DFT results

Q: What does r2SCAN meta-GGA give for Hf1 Ta5 [Cmmm]?
A: The absorption of a small sphere in water (400 to 700 nm) is 21 μm²/μm³ and the absorption of a small sphere in water (700 to 1350 nm) is 3.1 μm²/μm³.

Task: estimate the r2SCAN meta-GGA result for Co4 Fe3 [R-3m].
Answer: states at the Fermi level per eV per atom of its element (Fe 3d) 0.27 and states at the Fermi level per eV per atom of its element (Co 3d) 0.45

Task: estimate the r2SCAN meta-GGA result for Fe3 Sn7 [Im-3m].
Answer: elastic constant (C11) 122 GPa, elastic constant (C12) 27.3 GPa and elastic constant (C44) 17.7 GPa

Q: What does r2SCAN meta-GGA give for Au1 O2 Y1 [P6$_3$/mmc]?
A: The field gradient Vzz (Y) is 13.3 ×10²¹ V/m², the field gradient's asymmetry (Y) is 0.00, the field gradient Vzz (O) is 8.54 ×10²¹ V/m², the field gradient's asymmetry (O) is 0.00, the quadrupole coupling size (O) is 5.29 MHz and the highest NQR line (O) is 1.59 MHz.

Q: What does r2SCAN+U give for SrCo2(PO4)2·2H2O [C2/m]?
A: The quadrupole coupling size (Co) is 105 MHz, the highest NQR line (Co) is 20.9 MHz, the field gradient Vzz (P) is 1.43 ×10²¹ V/m² and the field gradient's asymmetry (P) is 0.72.

Q: What does HSE06 hybrid DFT give for As1 Au5 Sr6 [Immm]?
A: The theoretical band gap with spin-orbit coupling is 0.00 eV.

Task: estimate the r2SCAN+rVV10 result for the 121Sb Mössbauer spectrum of Ge1 Li1 Sb1 Te3 [P3m1].
Answer: isomer shift against InSb (Sb) -6.64 mm/s, quadrupole coupling (Sb) -1.22 mm/s, field gradient Vzz (Sb) 2.78 ×10²¹ V/m² and field gradient's asymmetry (Sb) 0.00

Q: What does r2SCAN meta-GGA give for Cu1 Ir5 Sc6 [Immm]?
A: The elastic constant (C44) is 79.3 GPa, the elastic constant (C55) is 26.1 GPa and the elastic constant (C66) is 78.5 GPa.

Q: What does r2SCAN+U give for Ac2 Mg1 O6 V1 [R-3]?
A: The mean spins with what they induce (V) is 1 μB.

Task: estimate the r2SCAN+U result for B2 Co1 Ge1 O6 [R-3].
Answer: effective density of valence states at 300 K 2.2e+21 per cm³, distance to the next valence band of its spin 0.00 eV and distance to the valence top of the other spin 0.15 eV

Task: estimate the r2SCAN+rVV10 result for Sc1 Sn1 Te3 [P2$_1$/m].
Answer: wavelength (dip in reflectance) 690 nm and reflectance (dip in reflectance) 37 %

Task: estimate the r2SCAN+U result for Mn1 O7 Sn1 Sr3 [I4mm].
Answer: density 5.75 g/cm³

Q: What does r2SCAN+rVV10 give for Y4NiTe2Se [P2/m]?
A: The resistivity times mean free path along worst axis is 42.7 ×10⁻¹⁶ Ω m².

Task: estimate the r2SCAN meta-GGA result for Au1 C1 Ru1 Y2 [P4/mmm].
Answer: elastic constant (C11) 219 GPa, elastic constant (C12) 44.8 GPa, elastic constant (C13) 60.7 GPa, elastic constant (C33) 412 GPa, elastic constant (C44) 36.1 GPa and elastic constant (C66) 41.6 GPa

Task: estimate the r2SCAN meta-GGA result for Pd1 Si3 Sr2 [Fmmm].
Answer: states at the Fermi level 0.35 per eV per atom

Q: What does r2SCAN meta-GGA give for Bi2 Pd3 S2 [C2/m]?
A: The nearest neighbours (Pd–S) is 2.34 Å and the nearest neighbours (Pd–Bi) is 2.74 Å.

Q: What does r2SCAN meta-GGA give for ZnO [P63mc]?
A: The theoretical band gap is 1.2 eV.
Experimentally, ZnO (wurtzite, P63mc) has a band gap of 3.37 eV.

Q: What does r2SCAN+rVV10 give for Ca1 I6 K1 Sb1 [P312]?
A: The volume is 44 Å³ per atom.

Q: What does r2SCAN meta-GGA give for RuIr3O8 [Immm]?
A: The mean Bader basin volume (Ru) is 10.9 Å³, the mean Bader basin volume (Ir) is 12.0 Å³ and the mean Bader basin volume (O) is 10.0 Å³.

Task: estimate the r2SCAN meta-GGA result for Ca3Y2UN6 [C2/m].
Answer: electrons per atom (filled shells, N 2p) 4.3 and band centre from the valence band top (filled shells, N 2p) -1.28 eV

Q: What does r2SCAN meta-GGA give for SrZn2Ge2 [I4/mmm]?
A: The interband ε2 (3 eV) is 20 and the interband ε2 (5 eV) is 7.3.

Q: What does r2SCAN shifted to the HSE06 gap give for Y3In5S12 [P21/m]?
A: The theoretical onset above band gap is 0.11 eV, the onset of direct absorption at 10 per μm is 3.07 eV, the direct absorption at 589 nm is 0.00 per μm and the efficiency of an ideal solar cell 0.5 μm thick by direct absorption is 10.5 %.

Task: estimate the r2SCAN meta-GGA result for BaSr8In2 [C2/m] (remark: metallic, and in good metals electrons carry most of the heat).
Answer: bulk over shear modulus 1.79, longitudinal sound speed 2.75 km/s, transverse sound speed 1.55 km/s, mean sound speed 1.73 km/s, Debye temperature 141 K and minimum lattice thermal conductivity 0.24 W/(m K)

Task: estimate the r2SCAN meta-GGA result for In2 Np1 O8 Sb1 [Cmmm].
Answer: mean Bader basin volume (In) 11.6 Å³, mean Bader basin volume (Np) 15.4 Å³, mean Bader basin volume (Sb) 9.2 Å³ and mean Bader basin volume (O) 13.5 Å³

Task: estimate the r2SCAN meta-GGA result for NbRuSi [Pnma].
Answer: elastic constant (C11) 369 GPa, elastic constant (C12) 185 GPa, elastic constant (C13) 157 GPa, elastic constant (C22) 321 GPa, elastic constant (C23) 197 GPa and elastic constant (C33) 413 GPa

Task: estimate the r2SCAN meta-GGA result for RuRhZnGe [F-43m].
Answer: electrons per atom (filled shells, Ru 4d) 7.7, band centre from the Fermi level (filled shells, Ru 4d) -2.24 eV, electrons per atom (filled shells, Rh 4d) 8.5, band centre from the Fermi level (filled shells, Rh 4d) -2.79 eV, electrons per atom (filled shells, Zn 3d) 10 and band centre from the Fermi level (filled shells, Zn 3d) -7.41 eV

Task: estimate the r2SCAN+U result for LiTlUBr6 [P-31c].
Answer: mean Bader charge (Li) 0.92 e, mean Bader charge (Tl) 0.75 e, mean Bader charge (U) 2.27 e and mean Bader charge (Br) -0.66 e

Task: estimate the r2SCAN meta-GGA result for Al1 Ni2 Sb1 Ti2 [I-42d].
Answer: bulk over shear modulus 1.67, longitudinal sound speed 6.37 km/s, transverse sound speed 3.68 km/s, mean sound speed 4.08 km/s, Debye temperature 480 K and minimum lattice thermal conductivity 1.2 W/(m K)

Task: estimate the r2SCAN+rVV10 shifted to the HSE06 gap result for RbMnScSe3 [Cmcm].
Answer: refractive index at long wavelengths 2.42, electronic permittivity 5.84, refractive index at 589 nm 2.66, birefringence at long wavelengths 0.258, birefringence at 589 nm 0.425 and onset of direct absorption at 1 per μm 2.74 eV

Q: What does r2SCAN meta-GGA give for Sn3 Ti12 Zn1 [Pmmm]?
A: The magnetisation is 0.083 T and the spin polarisation at Fermi level is 21 %.

Task: estimate the r2SCAN meta-GGA result for Cs2 F7 Nb1 [C2/c].
Answer: energy above hull 21 meV/atom, cohesive energy 4.75 eV/atom and density 4.36 g/cm³

Q: What does r2SCAN meta-GGA give for Ca7MnN6 [Pbcn]?
A: The mean electron mass is 5.50 electron masses.